DFT results

Calculations on the complex formed by an oxygen substitutional on arsenic and a gallium monovacancy in gallium arsenide (spin state with total moment 2 μB for defect charge 0 and 1 μB for defect charge -1) with r²SCAN yield a mass-weighted displacement ΔQ between the charge states (0/-1) of 2.18 amu^½ Å and a largest displacement of an atom between the charge states (0/-1) of 0.08 Å.
With rev-vdW-DF2, we obtain for the reaction Si3H8* → SiH3SiH2SiH2* + H* on Si-terminated PtSi(011) (axes b < a < c) precovered with 4.4 PF3 per nm² (slab area 1.58 × 10⁻¹⁴ cm² per cell) (remark: this method missed its lab check on clean surfaces' barriers; the layer has a lower arrangement that the search missed; the search may have missed a lower arrangement of the layer; the saddle is mainly another motion than the bond's breaking) an activation barrier from the adsorbed reactant of 0.49 eV and an energy of the transition state relative to the gas-phase reactant of -0.02 eV.
With r2SCAN ΔSCF on r2SCAN+rVV10 geometries, we obtain for an F atom (bonded to Si of the surface; one of 2 alike) of reacted SF6 (split into F4S (with no bond to the surface) and 2 × F (on Si)) on Si(100)-(2×1), with one F on each dimer atom (coverage 0.85 per nm²) (remark: its lab check passed, but had no case like this; other products may be lower) a core-level F 1s binding energy (from the vacuum level of the adsorbate-free surface, calibrated to one measured line) of 692.20 eV.
With GGA-PBEsol, we obtain for Ag substituted on the Co sublattice at the Si-terminated CoSi2(111) ‖ β-Si3N4(0001) coincidence interface (solute coverage 1 atom per 0.49 nm², 4:1 coincidence cell, 0° rotation, Si3N4 strained -1.2% and -1.2%) (remark: not checked against measurements; an idealized interface, with no sites tried inside the Si3N4; depends on the coverage, as the cell is narrow) a segregation energy from a substitutional site in bulk CoSi2 (negative if bound) (most stable site) of -0.87 eV.
Calculations on the complex formed by a germanium substitutional on aluminum and a zinc substitutional on aluminum in aluminum nitride (charge state +1, total spin 1/2, approximate point group C1) with DD-PBE0 on HSE06 geometries yield a net spin on all the Al atoms of 0.00 electrons, a net spin on all the Ge atoms of 0.00 electrons, a net spin on all the N atoms of 0.95 electrons and a net spin on all the Zn atoms of 0.05 electrons.
Calculations on the complex formed by a lanthanum substitutional on zirconium and a hydrogen interstitial in zircon (ZrSiO4) (charge state +1, total spin 1/2, approximate point group C1) with r2SCAN on HSE06 geometries (remark: this charge is never the stable one) yield a net spin on all the H atoms of 0.00 electrons, a net spin on all the La atoms of 0.01 electrons, a net spin on all the O atoms of 1.03 electrons, a net spin on all the Si atoms of -0.02 electrons and a net spin on all the Zr atoms of -0.02 electrons.
Calculations on an O vacancy near the interface of SiO2 on the polar faces of GaN (1.1 Å into the amorphous SiO2 from interface 2, the N face, (000-1), of GaN against SiO2, total charge +1, reaction: Si-H-Si → Si-Si + H on a nearby anion) with r2SCAN + transition-state theory with a kT/h prefactor (remark: one path at one site in one model; not checked against measurements) yield a log10 of the zero-point-corrected forward rate per second (at 125 °C) of -10.5, a log10 of the zero-point-corrected forward rate per second (at 400 °C) of -0.7, a log10 of the zero-point-corrected reverse rate per second (at 125 °C) of -11.4 and a log10 of the zero-point-corrected reverse rate per second (at 400 °C) of -1.2.
With r2SCAN + T-matrix and Boltzmann transport, we obtain for Li on In's site in bixbyite In2O3 (Ia-3) (C2-symmetric In site, charge +1, 1 unpaired electron, no free-carrier scattering, 1e20 defects/cm³) (remark: this method missed its lab check on dopants that give free carriers; the defect's scattering is probably a little low; leaves out scattering by the defect's spin or reorientation; rough, as an atom is too loosely held to be harmonic) a mean phonon-defect scattering rate from the force-constant change alone (0.5 THz) of 0.22 ns⁻¹, a mean phonon-defect scattering rate from the force-constant change alone (1 THz) of 4.4 ns⁻¹, a mean phonon-defect scattering rate from the force-constant change alone (1.5 THz) of 89 ns⁻¹, a mean phonon-defect scattering rate from the force-constant change alone (2 THz) of 100 ns⁻¹, a mean phonon-defect scattering rate from the force-constant change alone (3 THz) of 120 ns⁻¹ and a mean phonon-defect scattering rate from the force-constant change alone (4 THz) of 120 ns⁻¹.
With HSE06-D3(BJ)//r2SCAN+rVV10, we obtain for the reaction H* + H* → H2(g) (recombinative desorption) at two bonded surface atoms (Ga-H and N-H) on otherwise clean (110)-oriented GaAs surface (slab model with a 1.35 nm² lateral cell) (remark: not checked against measurements) a reaction energy (to the separated products) of 1.27 eV, a reaction energy (to the adsorbed products, before desorption) of 1.15 eV and a desorption energy of the gaseous product of 0.12 eV.
With optB88-vdW//rev-vdW-DF2, we obtain for the reaction SiBrI3* → SiI3* + Br* on Si/Ti-terminated C54-TiSi2(131) (axes a < b < c) (remark: the same calculation in rev-vdW-DF2 missed its lab check; it probably has a faster way to split; only an estimate, as no saddle converged; a reactant or product has no intact minimum) an energy of the transition state relative to the gas-phase reactant of -2.87 eV.
Calculations on hydrogen interstitial near the heterointerface of an amorphous La2O3 film on amorphous SiO2 (inside the amorphous La2O3 film, 2.8 Å off interface 1, +1 state bonded to 1 lanthanum and 1 oxygen, -1 state bonded to 4 lanthanum) with TASK (remark: one site in one model; a metastable level in HSE06; the H stays a proton, with its electrons on the stack's own atoms; the same calculation in HSE06 missed its lab check) yield a transition level above valence band of amorphous La2O3 (+1/0) of 3.76 eV.
With r²SCAN, we obtain for B diffusion along the (10-11)[1-210] symmetric tilt grain boundary in hcp Ru (remark: this method missed its lab check) a segregation energy from its most stable site in bulk Ru (negative if bound) of -0.52 eV.
Calculations on bilayer CdI2 in the antiparallel AbC CbA configuration (stacking listed bottom to top, anions in uppercase) with optB86b-vdW (remark: not checked against measurements; sensitive to the choice of valence shells) yield an energy relative to AbC AcB stacking of 81.47 meV per unit cell and an interlayer spacing between the facing atomic planes of 4.137 Å.
Calculations on an additional B atom in a-TaN (averaged over cells, tunneling neglected) with r2SCAN + harmonic transition-state theory (remark: not checked against measurements; the glass itself settled at a site, which makes this unsure; a most stable site has a host atom moved to another place, and a lower one may have been missed; for H in metallic glasses such barriers are mostly above the measured ones; a learned potential made the glass; may be off by several orders of magnitude) yield a log10 of the diffusivity in m²/s (25 °C) of -63.6, a log10 of the diffusivity in m²/s (100 °C) of -52.1 and a log10 of the diffusivity in m²/s (400 °C) of -31.8.
With HSE, we obtain for a missing oxygen atom near the interface of o-HfO2(100) on a-Al2O3 (site in the amorphous Al2O3 film, 1.3 Å off interface 1, CN = 3 (Al)) (remark: one site in one model) a net spin moment (charge state 0) of 0.00 μB and a shortest distance across the vacancy, Al-Al (charge state 0) of 2.87 Å.
With rev-vdW-DF2, we obtain for the band of the Ge-H stretch of GeH bonded to three Si (one mode per cell) at the reacting site before the step O-H* + MoO2Cl2 → O-MoO2Cl* + HCl on Si0.5Ge0.5(100) decorated with OH on each dimer's Si atom and H on its Ge atom, zigzag along the row (computational cell 1.2 nm² in area) (remark: not checked against measurements; one random arrangement of the alloy) an infrared intensity (per cell, field normal to the surface) of 36 km/mol.
Calculations on a bilayer of GaSe-type In2SSe (S-In-In-Se from the bottom) in AbbA CaaC stacking (stacking listed bottom to top, anions in uppercase) with HSE06-D3(BJ) on r2SCAN+rVV10 geometries (remark: not checked against measurements) yield an electrostatic potential step (vacuum above minus below) of 326.2 mV.
With rev-vdW-DF2, we obtain for the reaction Mo(PhEt)2* → Mo(cyclo[C(CHCH3)CHCHCHCHCH])(PhEt)* + H* on Mo(321) precovered with 5.4 CO per nm² (1.67 nm² cell, PhEt: ethylbenzene) (remark: the barrier may be too low, as DFT didn't follow the whole path) a C-H distance in the transition state (breaking bond) of 1.59 Å, a magnitude of the transition state's imaginary frequency (rigid slab) of 861 cm-1, a net Bader charge on the adsorbate in the transition state of -1.03 e and a zero-point correction to the forward barrier of -0.11 eV.
Calculations on an O atom (bonded to 1 In and 2 Ga; 2.91 Å from the defect) at an O vacancy with one H 2.3 Å away (charge -1; as H on metal; the missing O was bonded to 4 In; the metals nearest to the vacant site are Ga at 1.6 Å, In at 2.2 Å, In at 2.3 Å, In at 2.6 Å and In at 3.7 Å) in amorphous InGaO_x (In/Ga = 3/1) with HSE06 on r2SCAN geometries (remark: such values missed their lab check; a learned potential made the glass; it may ionize in a larger cell; metals trap two of the electrons, and in HSE06 such forms are almost never as stable as charge +1) yield a quadrupole coupling C_Q of ¹⁷O of 4.91 MHz.
Calculations on a metal-ferroelectric-metal stack of (001)-oriented P4mm PbTiO3 and Ir(001) electrodes at zero bias (16 cation planes thick, ending in TiO2 below and PbO above, fcc Ir strained to fit the film, abrupt single-domain model, polarized away from the top interface, planes counted from the interface that the polarization points away from) with r2SCAN+rVV10 (remark: not checked against measurements) yield a density of states at the Fermi level in cation plane 13 of 0.0055 per eV per cation, a density of states at the Fermi level in cation plane 14 of 0.56 per eV per cation, a density of states at the Fermi level in cation plane 15 of 0.031 per eV per cation and a density of states at the Fermi level in cation plane 16 of 0.16 per eV per cation.
With r²SCAN, we obtain for O bound to the N vacancy in zirconium nitride (Fm-3m, No. 225) (O coordination: 6 Zr, incl. E_f(V_N) vs. elemental N, O source: O2 gas) (remark: not checked against measurements) a solution energy (without zero-point energy) of -1.41 eV and a solution energy (with zero-point energy) of -1.40 eV.
With harmonic transition-state theory on rev-vdW-DF2, we obtain for Cp–SiI2 bond breaking, cyclo[CH(SiI2)CHCHCHCH]* → (Cp)* + SiI2*, on Ni/Si-terminated NiSi (010) (lattice parameters b < a < c) (remark: this method missed its lab check on barriers; a bond is so stretched that an adsorbate may be little more than its pieces; the barrier may be far too high, as the path may not begin at the reactant's lowest pose) a log10 of the forward rate constant in s⁻¹ (200 °C) of 2.4, a log10 of the forward rate constant in s⁻¹ (300 °C) of 4.3 and a log10 of the forward rate constant in s⁻¹ (400 °C) of 5.6.
With r2SCAN ΔSCF on r2SCAN+rVV10 geometries, we obtain for a Mo atom (bonded to 5 Cl, and to N and 2 Ta of the surface) of intact adsorbed MoCl5 on distorted cubic TaN(100) without adsorbates (at a coverage of 0.65/nm²) (remark: its lab check passed, but had no case like this; the thin slab distorts; the surface is metastable, as it has a lower form; may be in another magnetic state; the slab is probably too thin, so it may be 0.4 eV off; its calibration, in a metal, may not carry over; less sure for a transition metal in a compound) a core-level Mo 3d5/2 binding energy (from the Fermi level, calibrated to one measured line) of 228.28 eV.
With RPBE on r2SCAN geometries, we obtain for a bismuth substitutional on tantalum in tantalum hemicarbide (P-3m1, No. 164) (remark: not checked against measurements) a solution energy (against bulk Bi and bulk Ta) of 5.29 eV.